{"formula": "ReMoS4", "sg": "P-6m2", "case": "at 1 gigapascals", "xc": "PBE+D3(BJ)", "change in volume [%]": -1.754}
{"formula": "Rb12IClBr10", "sg": "C2/m", "case": "at 3 gigapascals", "xc": "r2SCAN meta-GGA", "electron effective mass [m_e]": 0.31}
{"formula": "Mn2MgO4", "sg": "Fd-3m", "xc": "DFT-LDA", "density of states within about 0.4 eV of the Fermi level [states/eV per atom]": 0.541, "spin polarisation near the Fermi level [%]": -93.44, "largest spin moment on one atom [μB]": 1.920}
{"formula": "Mg2PBr", "sg": "R3m", "xc": "PBE+D3(BJ)", "shear modulus (Hill average) [GPa]": 11.24, "Young's modulus (Hill average) [GPa]": 30.18, "elastic constant C11 [GPa]": 69.73, "elastic constant C12 [GPa]": 40.51, "elastic constant C13 [GPa]": 14.73}
{"formula": "MgCd2SSe2", "sg": "Imm2", "case": "-3.6% biaxial strain in the (001) plane, other dimensions held", "xc": "PET-OMAD-S (machine-learned potential)", "energy relative to the unstrained cell [meV/atom]": 25.29, "mean in-plane stress, positive in tension [GPa]": -4.659}
{"formula": "NiPdFe2", "sg": "P3m1", "xc": "PET-OMat-S (machine-learned potential)", "volume [Å³/atom]": 12.6}
{"formula": "MoS2", "case": "sheet, both in-plane lattice constants changed by +4%", "xc": "MACE-MPA-0+D3(BJ) (machine-learned potential)", "lowest optical phonon at the zone centre (negative if imaginary) [cm⁻¹]": 236.5}
{"formula": "Pb2RbI5", "sg": "I4/mcm", "case": "+1.5% (110) biaxial strain", "xc": "DFT (PBEsol)", "volume [Å³/atom]": 38.8}